Simulation summary

r2SCAN+rVV10 gives MgNiO₃ (space group R3̄) a formation energy per atom of -1.80 eV atom⁻¹.
r2SCAN+rVV10 gives Co3PtAl4 (space group R3) a formation energy per atom of -0.54 eV atom⁻¹.
r2SCAN predicts that InAl₂P₂As (space group Cm) has a formation energy per atom of -0.59 eV atom⁻¹.
PBEsol predicts that CuAg₃Zn₂Si₂S₈ (space group P1) has a formation energy per atom of -0.52 eV atom⁻¹.
PBEsol predicts that PdAu₅In₂ (space group Pbam) has a formation energy per atom of -0.20 eV atom⁻¹.
HSE06 gives Cd2Zn6SeSTe6 (space group Cm) a formation energy per atom of -0.65 eV atom⁻¹.
BEEF-vdW gives Hf₄TiZn₅ (space group P4/mmm) (remark: doubtful: it includes the strain energy of another functional's geometry) a formation energy per atom of -0.17 eV atom⁻¹.
HSE06 gives Ga5PSb4 (space group Imm2) a formation energy per atom of -0.27 eV atom⁻¹.
MACE-MPA-0 (machine-learned potential) predicts that Ti₂WNi (space group P4/mmm) has a formation energy per atom of -0.22 eV atom⁻¹.
PBEsol predicts that Sc₂HfZr₅N₈ (space group I4/mmm) has a formation energy per atom of -2.04 eV atom⁻¹.
PBEsol gives hexagonal YGaO3 (space group P63cm) a formation energy per atom of -2.82 eV atom⁻¹.
LDA predicts that Os₂O₂Br₃Cl (space group C2) has a formation energy per atom of -1.07 eV atom⁻¹.
HSE06 predicts that Ni₃Ge₄ (space group C2/m) (remark: doubtful: it includes the strain energy of another functional's geometry) has a formation energy per atom of -0.25 eV atom⁻¹.
LDA gives an ultrathin sheet of TiSTe (space group P2/m) (1 layer) a formation energy per atom of -1.09 eV atom⁻¹.
PBEsol gives Sn₃Ge₃Se₄Te₂ (space group Cm) a formation energy per atom of -0.28 eV atom⁻¹.
AM05 predicts that Rb3K5Pd4S4Se4 (space group P1) (remark: doubtful: it includes the strain energy of another functional's geometry) has a formation energy per atom of -0.85 eV atom⁻¹.
mBEEF predicts that LaFe₂Si (space group R3m) (remark: doubtful: it includes the strain energy of another functional's geometry) has a formation energy per atom of -0.25 eV atom⁻¹.
HSE06+D3(BJ) gives an ultrathin sheet of HfTaNb₂S₈ (space group C2/m) (1 layer) (remark: doubtful: it includes the strain energy of another functional's geometry) a formation energy per atom of -1.21 eV atom⁻¹.
rev-vdW-DF2 gives VCrRuGa (space group F-43m) (remark: doubtful: it includes the strain energy of another functional's geometry) a formation energy per atom of -0.20 eV atom⁻¹.
r2SCAN+rVV10 gives Ba₃TaNbCrO₉ (space group P3m1) a formation energy per atom of -3.18 eV atom⁻¹.
r2SCAN+D3(BJ) gives Hf₃S₂Se₂Te₂ (space group C2) a formation energy per atom of -1.47 eV atom⁻¹.
PET-OMat-S (machine-learned potential) predicts that Hf3Pd3BiSb2 (space group P-62m) has a formation energy per atom of -0.44 eV atom⁻¹.
PET-MAD-S 1.6 (machine-learned potential) predicts that Ba₆SbAsCl₂Br₄ (space group I4/mmm) has a formation energy per atom of -2.27 eV atom⁻¹.
SevenNet-l3i5 (machine-learned potential) predicts that Sc₂ZrO (space group P6₃/mmc) (remark: doubtful: it relaxed to a cell whose proportions differ from the given one's by over 8%) has a formation energy per atom of -1.23 eV atom⁻¹.
r2SCAN+SOC predicts that Zr₃Ta₂AlC₂ (space group P3m1) (remark: doubtful: it includes the strain energy of another functional's geometry) has a formation energy per atom of -0.56 eV atom⁻¹.
MS1 gives ZrNbV₄Ir₂ (space group Pm) (remark: doubtful: it includes the strain energy of another functional's geometry) a formation energy per atom of -0.44 eV atom⁻¹.
AM05 predicts that Sc3AsSe (space group P21/m) (remark: doubtful: it includes the strain energy of another functional's geometry) has a formation energy per atom of -1.21 eV atom⁻¹.
SevenNet-0 (machine-learned potential) gives Li₂TlAsSe₃S (space group Cm) (remark: doubtful: it relaxed to a cell whose proportions differ from the given one's by over 8%) a formation energy per atom of -0.61 eV atom⁻¹.
PBEsol predicts that LuSc3C2F4 (space group Cm) has a formation energy per atom of -2.46 eV atom⁻¹.
r2SCAN+rVV10+SOC predicts that LaGaAl₃ (space group I4mm) (remark: doubtful: it includes the strain energy of another functional's geometry) has a formation energy per atom of -0.48 eV atom⁻¹.
PET-OMat-S (machine-learned potential) gives FePt₂Ni₂ (space group R3m) a formation energy per atom of -0.06 eV atom⁻¹.
PBEsol gives CoTiRhSe₄ (space group Cm) a formation energy per atom of -0.68 eV atom⁻¹.